Rb₂Tl₃NpS₆ in C2/m
functional: r2SCAN+rVV10
n-type DOS effective mass: 29 m_0
conduction band effective density of states Nc at 300 K: 3.9e+21 cm^-3
energy offset of the second conduction band from the first: 0.28 eV
hole effective mass: 1.9 m_0
hole density-of-states effective mass: 3.9 m_0
NV (300 K): 1.9e+20 cm^-3

HfZrC2 in P4/mmm
functional: r2SCAN
interband part of Im ε(ω) at a photon energy of 3 eV: 10
interband part of Im ε(ω) at a photon energy of 5 eV: 9.9

Li₄Mn₃Fe₃Sb₂O₁₆ in P1
functional: r2SCAN+U
NV (300 K): 1e+20 cm^-3
splitting between the top valence band and the next same-spin band: 0.17 eV
splitting between the highest spin-up and highest spin-down valence states: 0.73 eV

Ba₂Ge₂Te₅ in Pna2₁
functional: r2SCAN+rVV10
mean Ba Bader volume: 28.6 Å3
mean Ge Bader volume: 19.9 Å3
mean Te Bader volume: 42.4 Å3

Mg₄In₂Bi in I4̄2d
functional: r2SCAN
interband part of Im ε(ω) at a photon energy of 3 eV: 9.2
interband part of Im ε(ω) at a photon energy of 5 eV: 2.5

MnCoB₃ in Cmcm
functional: r2SCAN
bulk modulus B0: 247 GPa

BiGeTe₃ in P3̄1m
functional: r2SCAN+rVV10
dE_g/dP: -265 meV/GPa
calculated band gap volume deformation potential: 5.65 eV
calculated direct band gap deformation potential ∂Eg,dir/∂ln V: 4.09 eV
incompressibility K: 21.3 GPa

AgBr5 in P21/m
functional: r2SCAN+rVV10
average Ag Bader charge: 0.53 e
average Br Bader charge: -0.11 e

Mo₂C in P3̄m1
functional: r2SCAN
bare conduction-electron plasma energy Ep: 6.61 eV
minimum Drude plasma frequency over polarization directions: 6.08 eV
position of the lowest plasmon resonance: 20.91 eV
−Re(ε)/Im(ε) at a wavelength of 633 nm: 0.09
total solar absorptance of an opaque surface: 36 %
visible light transmittance of a 10 nm film: 19 %

Rb₆AtCl₅ in C2/m
functional: r2SCAN+rVV10
average electron effective mass: 0.40 m_0

ScRh₄Sn₆ in I4̄2m
functional: r2SCAN
3d-projected electron count per Sc site in the occupied bands: 1.6
Sc 3d-band center vs. EF (occupied states): -2.12 eV
4d-projected electron count per Rh site in the occupied bands: 8.5
Rh 4d-band center vs. EF (occupied states): -3.08 eV
5s-projected electron count per Sn site in the occupied bands: 1.4
Sn 5s-band center vs. EF (occupied states): -8.00 eV

La₅CuS₈ in I4̄
functional: r2SCAN shifted to the HSE06 gap
refractive index at 589 nm (E ⊥ c): 2.81
RI at 589 nm (along c): 2.75